At the DD-r2SCAN level, an yttrium-for-zirconium substitution adjacent to an oxygen vacancy in ZrHfO4 [Pc] (O site, 1 Hf + 2 Zr neighbours at a mean 2.11 Å, net moment 1 μB at charge 0 and 0 μB at charge -1, metastable form at charge -1) (remark: the pair isn't bound at some charges) shows a transition level above valence band (0/-1) of 4.87 eV and a transition level below conduction band (0/-1) of 1.46 eV.
According to DD-RSH-CAM, Li on Si's site in ZrSiO4 [I41/amd] (remark: a charge may not be stable) has a transition level above valence band (+2/+1) of 2.44 eV, a transition level below conduction band (+2/+1) of 5.56 eV, a transition level above valence band (+1/0) of 2.57 eV and a transition level below conduction band (+1/0) of 5.43 eV.
According to DD-RSH-CAM, a calcium-for-gallium substitution in AlGa3P4 [P-43m] (alloy with an ordered atomic arrangement) (remark: this method missed its lab check) has a transition level above valence band (0/-1) of 0.38 eV and a transition level below conduction band (0/-1) of 1.99 eV.
According to G0W0@r2SCAN + r2SCAN relaxation energies, a rhenium-for-dysprosium substitution in C-type Dy2O3 (Wyckoff 8a site, 6-fold coordinated by O, mean neighbour distance 2.28 Å) (remark: spin-orbit coupling matters here, and is left out; less sure for a partly filled d or f shell; an unsure finite-size correction; the host's gap may be too narrow; not converged with the cell's size; not checked against measurements) has a transition level above valence band (+4/+3) of 1.21 eV.
At the r2SCAN with HSE06 band edges level, an iridium-for-bismuth substitution in Aurivillius-phase Ta2Bi2SrO9 [Cmc21] (remark: spin-orbit coupling matters here, and is left out; less sure for a partly filled d or f shell; a charge may not be stable; the host's gap is unsure) shows a transition level above valence band (+3/+2) of 1.41 eV, a transition level below conduction band (+3/+2) of 2.36 eV, a transition level above valence band (+2/+1) of 1.64 eV, a transition level below conduction band (+2/+1) of 2.13 eV, a transition level above valence band (0/-1) of 3.13 eV and a transition level below conduction band (0/-1) of 0.63 eV.
According to DD-RSH-CAM, an iron-for-yttrium substitution in rhombohedral YOF [R-3m] (remark: less sure for a partly filled d or f shell; the host's gap may be too wide; this method missed its lab check) has a transition level above valence band (0/-1) of 5.10 eV, a transition level below conduction band (0/-1) of 3.43 eV, a transition level above valence band (-1/-2) of 7.63 eV and a transition level below conduction band (-1/-2) of 0.90 eV.
At the hybrid DFT (HSE06) level, a rhodium-for-aluminum substitution in AlIn3As4 [P-43m] (alloy with an ordered atomic arrangement) (remark: spin-orbit coupling matters here, and is left out; less sure for a partly filled d or f shell) shows a transition level above valence band (+1/0) of 0.44 eV, a transition level below conduction band (+1/0) of 0.60 eV, a transition level above valence band (0/-1) of 0.71 eV and a transition level below conduction band (0/-1) of 0.33 eV.
At the dielectric-dependent range-separated hybrid r2SCAN level, Ni adatom (on Se face) on free-standing Janus 2H-MoSSe monolayer (remark: such values missed their lab check) shows a transition level above valence band (+1/0) of 0.53 eV, a transition level below conduction band (+1/0) of 2.07 eV and a transition level relative to the vacuum level (+1/0) of -5.81 eV.
At the DFT (r2SCAN) level, a tin-for-zinc substitution in cubic ZnTe (total magnetic moment 0 μB for q = +2 and 1 μB for q = +1) (remark: this method missed its lab check) shows a transition level above valence band (+2/+1) of 0.40 eV and a transition level below conduction band (+2/+1) of 1.40 eV.
According to PBEsol on r2SCAN geometries, an added Ni atom in a-Ga2O3 (lowest-energy site per supercell, averaged over supercells) (remark: not checked against measurements; a learned potential made the glass) has a transition level above valence band (+3/+2) of 0.24 eV.
According to r2SCAN with HSE06 band edges, interstitial As in zinc-blende ZnS [F-43m] (remark: a lower state may be missing; may be too deep; a charge may not be stable; the host's gap may be too narrow) has a transition level above valence band (+2/+1) of 0.66 eV and a transition level below conduction band (+2/+1) of 2.72 eV.
At the hybrid DFT (HSE06) level, a niobium-for-zinc substitution in zincblende ZnSe (remark: less sure for a partly filled d or f shell; a charge may not be stable; the host's gap may be too narrow) shows a transition level above valence band (+3/+2) of 0.03 eV and a transition level below conduction band (+3/+2) of 2.39 eV.
According to hybrid DFT (HSE06), a tantalum-for-germanium substitution in Ge4Se3S [P-1] (ordered alloy, Wyckoff 2i, site coordination 1 S + 2 Se, d_avg = 2.53 Å) (remark: spin-orbit coupling matters here, and is left out; less sure for a partly filled d or f shell; a charge may not be stable) has a transition level above valence band (+3/+2) of 0.09 eV, a transition level below conduction band (+3/+2) of 1.37 eV, a transition level above valence band (-1/-2) of 1.40 eV and a transition level below conduction band (-1/-2) of 0.06 eV.
At the DD-RSH-CAM level, a gold-for-germanium substitution in cristobalite-like GeSe2 [I-42d] (remark: spin-orbit coupling matters here, and is left out; less sure for a partly filled d or f shell) shows a transition level above valence band (+2/+1) of 0.51 eV, a transition level below conduction band (+2/+1) of 2.35 eV, a transition level above valence band (+1/-1) of 0.89 eV, a transition level below conduction band (+1/-1) of 1.96 eV, a transition level above valence band (-1/-2) of 1.84 eV and a transition level below conduction band (-1/-2) of 1.01 eV.
At the r2SCAN+rVV10 with HSE06 band edges + a hydrogenic model with r2SCAN's band mass level, a copper-for-bismuth substitution in BiSbTe3 [P2/m] (alloy with an ordered atomic arrangement) (remark: an unsure finite-size correction; spin-orbit coupling matters here, and is left out; less sure for a partly filled d or f shell; this method missed its lab check) shows a transition level above valence band (0/-1) of 0.00 eV, a transition level below conduction band (0/-1) of 0.60 eV, a transition level above valence band (-1/-2) of 0.00 eV and a transition level below conduction band (-1/-2) of 0.60 eV.
At the r2SCAN+rVV10+SOC level, Mg on B's site beside a vacancy of N in free-standing monolayer h-BN (remark: such values missed their lab check) shows a transition level above valence band (+1/0) of -0.35 eV, a transition level relative to the vacuum level (+1/0) of -6.39 eV, a transition level above valence band (0/-1) of 3.86 eV and a transition level relative to the vacuum level (0/-1) of -2.18 eV.
According to hybrid DFT (HSE06), an adatom of H on free-standing monolayer BiOCl (remark: the defect holds the carrier little better than the perfect sheet does; the carrier is lower when delocalised; such values missed their lab check) has a transition level above valence band (-1/-2) of 4.26 eV, a transition level below conduction band (-1/-2) of -0.49 eV and a transition level relative to the vacuum level (-1/-2) of -3.92 eV.
According to hybrid DFT (HSE06), a molybdenum-for-magnesium substitution in ZnMgO2 [Pmc21] (alloy with an ordered atomic arrangement) (remark: a less sure level; less sure for a partly filled d or f shell; the host's gap may be too narrow) has a transition level above valence band (+4/+3) of 0.60 eV, a transition level below conduction band (+4/+3) of 3.27 eV, a transition level above valence band (+3/+2) of 1.23 eV and a transition level below conduction band (+3/+2) of 2.63 eV.
According to hybrid DFT (HSE06), a silicon-for-phosphorus substitution in zincblende GaP (energetically preferred configuration in each charge state) (remark: not checked against measurements) has a transition level above valence band (0/-1) of 0.17 eV, a pressure coefficient of the transition level's height above the valence band (0/-1) of -3 meV/GPa and a pressure coefficient of the transition level's depth below the conduction band (0/-1) of -17 meV/GPa. In experiments on GaP (F-43m), the defect level above the valence band is 204 meV (for Si, acceptor on P site, ground state).
According to dielectric-dependent range-separated hybrid r2SCAN, Sn adatom defect on a suspended 1T-HfS2 monolayer (remark: such values missed their lab check) has a transition level above valence band (+2/+1) of 1.93 eV, a transition level below conduction band (+2/+1) of 1.12 eV, a transition level relative to the vacuum level (+2/+1) of -5.56 eV, a transition level above valence band (+1/0) of 2.30 eV, a transition level below conduction band (+1/0) of 0.75 eV and a transition level relative to the vacuum level (+1/0) of -5.19 eV.
According to r2SCAN+rVV10 with HSE06 band edges + a hydrogenic model with r2SCAN's band mass, Ca on Sb's site in rhombohedral Sb2Te3 [R-3m] (remark: an unsure finite-size correction; spin-orbit coupling matters here, and is left out; this method missed its lab check) has a transition level above valence band (0/-1) of 0.00 eV and a transition level below conduction band (0/-1) of 0.43 eV.
According to DFT (r2SCAN), an antimony-for-lanthanum substitution in A-La2O3 (spin magnetic moments of 1 and 0 μB in charge states -1 and -2, respectively, metastable in charge state -1) (remark: one charge is never the lowest (negative U); this method missed its lab check) has a transition level above valence band (-1/-2) of 2.71 eV and a transition level below conduction band (-1/-2) of 1.52 eV.
According to DFT (r2SCAN), a magnesium-for-zirconium substitution adjacent to a magnesium-for-zirconium substitution in monoclinic ZrO2 [P21/c] (energetically preferred configuration in each charge state) (remark: the pair may not be bound; its two charges lie on unlike sites or axes; not checked against measurements) has a transition level above valence band (-2/-4) of 1.15 eV, a pressure coefficient of the transition level's height above the valence band (-2/-4) of 18 meV/GPa and a pressure coefficient of the transition level's depth below the conduction band (-2/-4) of -17 meV/GPa.
According to DFT (r2SCAN), a boron-for-silicon substitution adjacent to a magnesium-for-silicon substitution in 4H-SiC [P63mc] (on two quasi-cubic Si lattice sites, total spin moment 1 μB in the -2 charge state and 0 μB in the -3 charge state, a metastable rather than ground state in the -3 charge state) (remark: the pair isn't bound at some charges; this method missed its lab check) has a transition level above valence band (-2/-3) of 1.79 eV and a transition level below conduction band (-2/-3) of 0.81 eV.